- monoclinic C7H5P [Pc], uniaxially strained by -0.5% along [010]: rVV10 volume 11.8 Å³/atom
- hexagonal Ga4Hf5 [P6_3/mcm]: DFT-r2SCAN volume 18.7 Å³/atom
- rhombohedral Cd3Sn2Te5 [R-3m]: PET-OMat-S (machine-learned potential) volume 30.4 Å³/atom
- monoclinic AuRhS2 [P2/c]: DFT-PBEsol volume 18.0 Å³/atom